BEEF-vdW gives a Fe₆SiGe₂(101̄0) slab [P6̄2m, no. 189] (22.3 Å thick film) (remark: doubtful: it includes the strain energy of another functional's geometry) an E_surf of 1.7 J m-2.